Computed values

Task: estimate the DFT (PBEsol) result for InGa2Al2P5 (space group Cm) (remark: doubtful).
Answer: conduction-band effective mass 0.35 m_e

Task: estimate the DFT (PBEsol) result for Sc4Co3Ge (space group #123).
Answer: a 3.132 Å, c-axis lattice parameter 12.65 Å, mass per unit volume 5.745 g/cm³, mean nearest-neighbour distance 2.685 Å and mean interatomic distance between germanium and its 14 nearest neighbouring atoms 2.977 Å

Task: estimate the r2SCAN+D3(BJ) result for NbWSnS6 (space group #8).
Answer: DOS within ~0.2 eV of EF 0.344 states/eV per atom

Q: What does DFT (PBEsol) give for TlHgGaF6 (space group P312)?
A: The ΔEf is -2.05 eV per atom.

Task: estimate the WC result for substitutional Ga on the Bi site in bismuth orthotantalate (space group #30) (1 in every 4 substituted) (remark: doubtful: it includes the strain energy of another functional's geometry).
Answer: substitution energy E_sub -0.46 eV

Task: estimate the DFT (PBEsol) result for a (10-10)-oriented NbV2 surface (space group #194) (film 4.4 angstroms in thickness).
Answer: DOS within ~0.2 eV of EF 1.760 states/eV per atom

Task: estimate the HSE06 hybrid DFT result for Y3Ag2Si4 (space group C2/m).
Answer: DOS within ~0.4 eV of EF 0.293 states/eV per atom

Q: What does HSE06 hybrid DFT give for La2Pd3ZnGe4 (space group C222)?
A: The DOS within ~0.4 eV of EF is 0.330 states/eV per atom.